Computed values

Q: What does hybrid DFT (HSE06) give for Rb2VF4 in I4/mmm?
A: The highest V on-site moment magnitude within atom-centered spheres is 2.28 μ_B.